We ran PBEsol on Si: the Si(001) surface with 3 Ge added, structure e2f00c and found that its energy referenced to the starting point is 1.66 eV.

We ran PBEsol on HfO₂ in the polar orthorhombic phase after addition of 1 La and 1 Zr and removal of 2 Hf and 1 O (q = −2, structure 04679a) and found that its energy referenced to the starting point is -0.45 eV.